Calculated properties

Formula & Symmetry & Theory & Result \\
\hline
Cu5Nb3 & #123 & PBEsol+DMFT & largest lasting moment of a d shell in the paramagnet 0.155 μB; largest instantaneous moment of a d shell 1.763 μB; mass enhancement of the quasiparticles 1.097 \\
CaMgV4O10 & Amm2 & PBEsol+DMFT & largest lasting moment of a d shell in the paramagnet 1.024 μB; largest instantaneous moment of a d shell 1.595 μB \\
Mg3Cu2Mn3 & #71 & PBEsol+DMFT & largest lasting moment of a d shell in the paramagnet 3.661 μB; largest instantaneous moment of a d shell 3.747 μB \\
CdPdMnTi & #47 & PBEsol+DMFT & largest lasting moment of a d shell in the paramagnet 1.963 μB; largest instantaneous moment of a d shell 2.705 μB; mass enhancement of the quasiparticles 3.219 \\